Simulation summary

Task: estimate the DFT-r2SCAN result for Na3GaI4 [I4/mmm] (-1.5% uniaxial strain along [110]).
Answer: energy relative to the unstrained structure 0.570 meV atom⁻¹ and σ (uniaxial, tension positive) -0.334 GPa

Task: estimate the DFT-PBEsol result for In7Te10 [R32, rhombohedral] (biaxially strained by +0.75% in the (0001) plane).
Answer: energy relative to the unstrained structure 0.389 meV atom⁻¹ and ⟨σ_∥⟩ (tension positive) 0.232 GPa

Task: estimate the DFT-PBEsol result for silicon dioxide [P21/c, monoclinic] (biaxially strained by -0.75% in the (100) plane).
Answer: energy relative to the unstrained structure 0.050 meV atom⁻¹ and ⟨σ_∥⟩ (tension positive) -0.158 GPa

Task: estimate the EAM (force field) result for Fe7Co2 [P-3m1] (+1.5% biaxial strain in the (0001) plane).
Answer: energy relative to the unstrained structure 6.048 meV atom⁻¹ and ⟨σ_∥⟩ (tension positive) 5.442 GPa

Task: estimate the SevenNet-l3i5 (machine-learned potential) result for Co2WMnTi8 [C2/m, monoclinic] (strained +4.5% in shear between [100] and [010]).
Answer: energy relative to the unstrained structure 4.110 meV atom⁻¹ and τ_shear 1.966 GPa

Task: estimate the DFT-r2SCAN result for monoclinic aluminium niobate (strained +4.5% in shear between [100] and [010]).
Answer: energy relative to the unstrained structure 4.765 meV atom⁻¹ and τ_shear 2.895 GPa

Task: estimate the PET-MAD-S 1.6+D3(BJ) (machine-learned potential) result for Hg2Zn5S7 [I-4m2] (-3% biaxial strain in the (001) plane).
Answer: energy relative to the unstrained structure 9.091 meV atom⁻¹ and ⟨σ_∥⟩ (tension positive) -2.388 GPa

Task: estimate the MACE-MPA-0 (machine-learned potential) result for Fe8V [I4/mmm, tetragonal] ((001) in-plane biaxial strain of +1.5%, no out-of-plane cell relaxation).
Answer: energy relative to the unstrained structure 7.373 meV atom⁻¹ and ⟨σ_∥⟩ (tension positive) 6.383 GPa